Calculated properties

compound, symmetry, case, functional, remark, result
NbHf2CN2, Imm2, -, optB88-vdW, -, volume per atom 11.7 Å³/atom
LaYO3, P3m1, +2.4% biaxial strain in the (0001) plane, GGA-PBE, -, unit cell dimension a 3.904 Å; c-axis lattice parameter 5.882 Å; D_calc 5.900 g/cm³; mean NN distance 2.338 Å; minimum distance from Y to its nearest neighbors 2.195 Å; longest center-to-vertex distance in the Y coordination polyhedron 2.290 Å
Sn2Cu5Ag4Sb, Cm, "-4.5% (001) biaxial strain, out-of-plane dimension fixed", GGA-PBEsol, -, electronic DOS in a window of about ±0.4 eV centered on the Fermi energy 0.264 states/eV per atom; strain energy E_s 58.77 meV per atom; avg. in-plane stress (+ = tension) -14.62 GPa
Ga2PdLi, Fm-3m, external pressure of 10 GPa, r²SCAN, without LO-TO splitting, ω_max(Γ) 403 1/cm